Simulation summary

## a-SnSiInOx (Sn:Si:In = 55:28:17)
r2SCAN+rVV10 results
remark: a learned potential made the glass
specific mass: 5.43 g/cm3

## a-SiO (atomic ratio Si:O = 33.3:66.7), Cl substitutional on O (Cl(O)), site-averaged, EF at the VBM, chemical potentials referenced to molecular Cl2 and O2
HSE06 results
remark: this method failed its lab check; a learned potential made the glass; HSE06 spreads holes too much in silica; the carrier often lies away from the defect
E_f (q = 0): 5.47 eV

## a-Ge–Te–S (16 at.% Ge, 34 at.% Te and 50 at.% S)
r2SCAN+rVV10 results
remark: a learned potential made the glass
specific mass: 3.89 g/cm3

## a-Ge–As–Te (33 at.% Ge, 25 at.% As and 42 at.% Te)
r2SCAN with HSE06's shift results
remark: a learned potential made the glass; this method failed a lab check: Tauc gap, between like materials
calculated Tauc gap: 0.466 eV